Computed values

r2SCAN gives FeAlSi2 (Cmcm) a volume of 12.8 Å³/atom.

r2SCAN predicts that Sr7Ba24GeO32 (R3m) has a volume of 20.4 Å³/atom.

r2SCAN+rVV10 gives Sn3Ca (Pm-3m) an elongation of the equilibrium shape of 1, a flatness of the equilibrium shape of 1, a mean surface energy of the equilibrium shape of 0.676 J/m², a formation energy of a 5 nm particle of -0.271 eV per atom and a sphericity of the equilibrium shape of 0.96.

r2SCAN predicts that Nb2Ta2C3 (001) (C2/m) has a work function of 3.43 eV.

r2SCAN gives ScGaO3 (Pm-3m) a density of 5.17 g/cm³, an energy above competing phases of 675 meV/atom and a cohesive energy of 5.38 eV/atom.

r2SCAN predicts that FeMg6O8 (Fm-3m) has a shear modulus of 104 GPa and a Young's modulus of 253 GPa.

r2SCAN predicts that thortveitite (Sc2Si2O7) (C2/m) (remark: without LO-TO splitting) has a top optical phonon of 1159 cm-1.

r2SCAN predicts that Rh3YAs (I4mm) has a volume of 17.2 Å³/atom.